{"compound": "In4Bi2SeS", "space_group": "F222", "method": "r²SCAN+rVV10", "remark": "doubtful: it includes the strain energy of another functional's geometry", "alloy formation enthalpy from the I41/amd parent compounds In2BiSe and In2BiS [meV per atom]": 1.896}
{"compound": "Bi4In8SeS3", "space_group": "C222", "method": "HISS", "remark": "doubtful: the cell and its end members may not have kept one structure", "alloy formation enthalpy from the I41/amd parent compounds In2BiSe and In2BiS [meV per atom]": 1.625}